Calculations on Ti(N(CH3)2)2(NH3)Cp adsorbed on N/Ti-terminated TiN(100) with rev-vdW-DF2 yield a shortest Ti–N bond length between adsorbate and surface of 2.08 Å, a shortest titanium-titanium bond from adsorbate to surface of 2.91 Å, a shortest N–Ti bond length between adsorbate and surface of 2.22 Å, a r_max(Ti–N), adsorbate-internal bonds of 2.27 Å, a r_max(C–N), adsorbate-internal bonds of 1.47 Å and a r_max(Ti–C), adsorbate-internal bonds of 2.57 Å.